aqueous conversion of [TaO(C6H4O2)(OH)2(H2O)]⁻ (distorted octahedral, singlet, ligand bound by 2 phenolic O) to [TaO(C6H4O2)(OH)2]⁻ (square pyramidal, singlet, ligand bound by 2 phenolic O), balanced by liquid water; ligand, in any protonation state: catecholate by LC-ωPBE-D3(BJ)/SMD//B3LYP-D4 with no outer waters (remark: not checked against measurements) => Gibbs energy change under standard-state conditions at 25 °C 4.7 kJ/mol
gas-phase dissociative ionization e⁻ + ZrEtCl3 → ZrCl3⁺ + C2H5 + 2 e⁻ by r2SCAN-D4//ωB97X-D3(BJ) (remark: not checked against measurements) => thermodynamic energy threshold E$_{thr}$ at 0 K 10.41 eV
amorphous InGaZnO4, In atom (with a share of the trapped electrons; neighbours O at 2.03, 2.13, 2.44 and 2.56 Å; nearest metal In at 2.98 Å; 3.06 Å from the defect) at interstitial H (charge -1; as a hydroxyl; nearest metals Zn at 2.4 Å, Zn at 2.4 Å, Zn at 2.4 Å, Zn at 2.9 Å and Zn at 3.0 Å) by r2SCAN ΔSCF (remark: not checked against measurements; a learned potential made the glass; metals trap two of the electrons, and in HSE06 such forms are almost never as stable as charge +1; includes a lasting rearrangement of the glass; without the cell's charged background, about 0.2 eV higher per unit of positive charge) => In 3d core-level binding energy shift relative to the In average in the defect-free film -0.63 eV
bixbyite In$_2$O$_3$ [Ia-3, No. 206], $\mathrm{Au_{In}}$, most stable geometry for each charge state by DFT-HSE06 (remark: its two charges lie on unlike sites or axes; not checked against measurements) => thermodynamic transition level ε(+2/0) relative to the valence band maximum at a hydrostatic volumetric strain of -1.5% 1.385 eV, thermodynamic transition level ε(+2/0) relative to the valence band maximum at a hydrostatic volumetric strain of +1.5% 1.310 eV, charge transition level ε(+2/0) relative to the VBM at -2% biaxial strain in the (001) plane, most favorable defect orientation 1.337 eV, charge transition level ε(+2/0) relative to the VBM at +2% biaxial strain in the (001) plane, most favorable defect orientation 1.225 eV, ε(+2/0) − E$_{VBM}$ for the lowest-energy orientation under [110] uniaxial stress at -1% strain 1.321 eV, ε(+2/0) − E$_{VBM}$ for the lowest-energy orientation under [110] uniaxial stress at +1% strain 1.314 eV
tungsten silicide (WSi$_2$), ledge along [3-31] on the (110)-oriented surface, C11b structure, unreconstructed, one layer high, from the vicinal (2 1 -3) surface with terraces 3.4 Å wide, mean over the Si atoms with 6 neighbours within 3.13 Å by DFT-PBEsol => z − z$_{bulk}$ (z along the outward normal of the vicinal surface) -0.07 angstrom, average change from bulk in the lengths of bonds to neighboring atoms -0.8 %
one Mo atom on free-standing monolayer 1H-MoSe2 with a vacancy of one Mo and all its six Se neighbours by r2SCAN+rVV10 (remark: not checked against measurements; the empty opening is metastable; leaving the opening costs more) => permeation barrier across the sheet, referenced to the landing site 0.73 eV, ΔE‡ for passage through the sheet from the most stable site 1.00 eV
gaseous RuF(CO)2, name: dicarbonylfluororuthenium by ωB97X-D3(BJ) => Ru–F interatomic distance 1.913 angstrom, shortest center-to-ligand Ru-C distance 1.822 angstrom, maximum centre-to-ligand Ru–C distance 1.856 angstrom, θ(C–Ru–C) 84 degrees, smallest C–Ru–F bond angle 121 degrees, max. bond angle C-Ru-F 155 degrees
α-cristobalite SiO$_2$(101) surface with 4.9 single silanol groups per nm², band of the Si-O stretch of OH bonded to Si (mixed with the bend of OH bonded to Si; motion of the slab's own bonds; the lower in wavenumber of 2 such; 7 modes per cell), 1.6 nm² supercell by HSE06-D3(BJ) (remark: not checked against measurements) => surface-normal component of the infrared intensity per cell 14 km/mol
Cu [Fm-3m, No. 225], $\mathrm{Li_{Cu}}$ by DFT-r2SCAN => Li Bader charge 0.84 e, μ(Li) 0.0 μ_B, defect relaxation volume 0.5 Å³, closest Li-Cu contact 2.54 angstrom
amorphous In-Ga-Zn oxide (In:Ga:Zn = 5:1:6), In atom (bonded to 5 O; 3.72 Å from the defect) at an O vacancy holding two H (charge +2; as one H on metal and a hydroxyl; the missing O was bonded to 1 In and 3 Zn; nearest metals Zn at 1.8 Å, In at 2.0 Å, Zn at 2.4 Å, Zn at 2.4 Å and In at 3.6 Å) by HSE06 on r2SCAN geometries (remark: such values missed their lab check, which had only other elements; a learned potential made the glass; includes a lasting rearrangement of the glass) => ¹¹⁵In nuclear quadrupole coupling constant (C_Q) 113 MHz
clean Si(100)-p(2×2) with buckled dimers, C atom (bonded to 3 H and C; one of 2 alike) of intact adsorbed HNEt2, surface coverage 0.85 nm⁻² by PBEsol ΔSCF on r2SCAN+rVV10 geometries (remark: not checked against measurements) => core-level C 1s binding-energy shift (relative to C bonded to 3 H and C in gaseous HNEt2) 0.00 eV
Al in place of Hf paired with a vacancy of O at the 180° domain wall on (010) in polar orthorhombic (Pca21) HfO2, with the tetragonal pattern kept and the polar layers in register, charge +1, defect at (0, 0, 0) and (-0.25, -0.25, -0.25) of the non-polar parent's cell, 3-fold O site, one defect per 53 Å² of wall by PBEsol on r2SCAN+rVV10 geometries (remark: not checked against measurements; the defect partly reverses its neighbours; uncorrected for its images' field, which can attract the wall) => absolute domain-to-domain energy difference of the defect 0.680 eV